First-principles data

Q: What does BEEF-vdW give for a Ga-on-Ge substitution in CoTiGe (space group Pnma) (1/8 substitution)?
A: The electronic density of states near the Fermi level (within about 0.4 eV) is 0.801 states/eV per atom.

Q: What does HSE give for a Cd-on-Mg substitution in Pd₂Mg₄Ca (space group P4₂/mnm) (1/16 substitution)?
A: The electronic density of states near the Fermi level (within about 0.4 eV) is 0.359 states/eV per atom.

Task: estimate the HSE result for a neutral native Ni interstitial in CuNiTe (space group F4̄3m) (24-atom host supercell).
Answer: electronic density of states near the Fermi level (within about 0.4 eV) 0.383 states/eV per atom

Q: What does HSE give for Au₈Ti (space group I4/mmm)?
A: The electronic density of states near the Fermi level (within about 0.4 eV) is 0.494 states/eV per atom.

Task: estimate the GGA-PBEsol result for a neutral Mn antisite on the Pt site (5-fold site) in Sn₄Pt₃MnBa₂ (space group P4̄m2) (30-atom host supercell).
Answer: electronic density of states near the Fermi level (within about 0.4 eV) 0.568 states/eV per atom, spin polarisation of the electronic states near the Fermi level -7.68 %, net spin magnetic moment per cell 14.18 μ_B and maximum atom-resolved spin moment 3.644 μ_B

Task: estimate the vdW-DF2 result for an As-on-Al substitution in NiAl₂O₄ (nickel aluminate) (space group Fd3̄m) (doped with 25% arsenic).
Answer: electronic density of states near the Fermi level (within about 0.4 eV) 0.301 states/eV per atom, spin polarisation of the electronic states near the Fermi level -91.81 %, net spin magnetic moment per cell 3.963 μ_B and maximum atom-resolved spin moment 1.597 μ_B

Q: What does HSE give for a Hf-on-Ta substitution (next to 8 Ta) in MoTa₇ (space group Cmmm) (doped with 14.3% hafnium)?
A: The electronic density of states near the Fermi level (within about 0.4 eV) is 0.964 states/eV per atom.

Q: What does GGA-PBEsol give for PtNi12Sb3 (space group P4/mmm)?
A: The electronic density of states near the Fermi level (within about 0.4 eV) is 1.167 states/eV per atom, the Voigt–Reuss–Hill shear modulus is 83.46 GPa, the modulus of elasticity (Hill average) is 220.4 GPa, the elastic modulus C11 is 293.9 GPa, the elastic modulus C12 is 154.9 GPa and the elastic modulus C13 is 163.9 GPa.

Q: What does SG4 give for a Sn-on-Nb substitution in Nb₃S₄ (space group P6₃/m) (1/12 substitution)?
A: The electronic density of states near the Fermi level (within about 0.4 eV) is 0.406 states/eV per atom.

Task: estimate the r²SCAN result for Ga₁₂PtTb₄ (space group Im3̄m).
Answer: electronic density of states near the Fermi level (within about 0.4 eV) 0.887 states/eV per atom, spin polarisation of the electronic states near the Fermi level -77.14 % and maximum atom-resolved spin moment 6.000 μ_B

Task: estimate the rMS-RPBEl result for Ti3Sn (space group Pm-3m).
Answer: electronic density of states near the Fermi level (within about 0.4 eV) 1.393 states/eV per atom

Task: estimate the optB86b-vdW result for a Pt-on-Pd substitution (next to 4 Mg and 8 Pd) in Pd₆CoMg (space group P4/mmm) (1/24 substitution).
Answer: electronic density of states near the Fermi level (within about 0.4 eV) 1.110 states/eV per atom, spin polarisation of the electronic states near the Fermi level -32.96 %, net spin magnetic moment per cell 12.2 μ_B and maximum atom-resolved spin moment 1.984 μ_B

Q: What does mBEEF give for Mo₂NbSe₂Te₄ (space group P3m1)?
A: The electronic density of states near the Fermi level (within about 0.4 eV) is 0.519 states/eV per atom.

Q: What does DFT-LDA give for Pb3Sn2HgTe6 (space group Pm) (remark: doubtful: the average over energy may be far from the value at the Fermi level itself, and can even change the other way)?
A: The electronic density of states near the Fermi level (within about 0.4 eV) is 0.255 states/eV per atom.

Q: What does mBEEF give for a neutral vacant Sc site (next to 7 Al, 1 In and 6 Sc) in Al₅InSc₆ (space group Immm) (24-atom host supercell)?
A: The electronic density of states near the Fermi level (within about 0.4 eV) is 0.561 states/eV per atom.

Task: estimate the HISS result for a neutral Ni vacancy in Ni2Cu7 (space group P-31m) (27-atom cell).
Answer: electronic density of states near the Fermi level (within about 0.4 eV) 0.266 states/eV per atom

Task: estimate the HSEsol result for Pt₄RuLa₇ (space group Cm).
Answer: electronic density of states near the Fermi level (within about 0.4 eV) 0.596 states/eV per atom

Q: What does r²SCAN give for a neutral interstitial N atom in Cu₃Hf₅ (space group P4/mmm) (32-atom host supercell)?
A: The electronic density of states near the Fermi level (within about 0.4 eV) is 0.731 states/eV per atom.

Q: What does rVV10 give for CuAg₂SiS₄ (space group I4̄)?
A: The electronic density of states near the Fermi level (within about 0.4 eV) is 0.573 states/eV per atom.

Task: estimate the DFT-LDA result for a Co-on-Ga substitution in hexagonal GaMn₃ (1/6 substitution) (remark: not the ground state).
Answer: electronic density of states near the Fermi level (within about 0.4 eV) 1.380 states/eV per atom, spin polarisation of the electronic states near the Fermi level -5.80 %, net spin magnetic moment per cell 57.09 μ_B and maximum atom-resolved spin moment 3.181 μ_B

Q: What does M06-SX give for a Pd-on-Cu substitution in Cu₂YMg (space group Fm3̄m) (doped with 12.5% palladium)?
A: The electronic density of states near the Fermi level (within about 0.4 eV) is 0.494 states/eV per atom.

Task: estimate the GGA-PBEsol result for a neutral O vacancy (site 2 of 8) in CaLa3Ti4O12 (space group Pm) (40-atom cell).
Answer: electronic density of states near the Fermi level (within about 0.4 eV) 0.402 states/eV per atom

Task: estimate the GGA-PBEsol result for Ag substituting for Ni in SrNiAl2 (space group R3m) (7.69% Ag).
Answer: electronic density of states near the Fermi level (within about 0.4 eV) 0.575 states/eV per atom

Q: What does r²SCAN give for a neutral Ni antisite on the Yb site in C15 Ni₂Yb (24-atom host supercell) (remark: 4f moments left out)?
A: The electronic density of states near the Fermi level (within about 0.4 eV) is 0.808 states/eV per atom, the spin polarisation of the electronic states near the Fermi level is -36.53 %, the net spin magnetic moment per cell is 4.246 μ_B and the maximum atom-resolved spin moment is 0.623 μ_B.